DFT results

With r2SCAN+rVV10, we obtain for a single platinum adatom on tantalum (110) subjected to 3% in-plane biaxial compression a d(ad–Ta), shortest, most stable site of 2.53 Å, a height above the topmost atom of the clean surface at the most stable adsorption site of 1.89 Å, a Bader charge in the most favourable adsorption site of -1.03 e and an adatom spin moment magnitude (Hirshfeld) at the preferred adsorption site of 0.00 μB.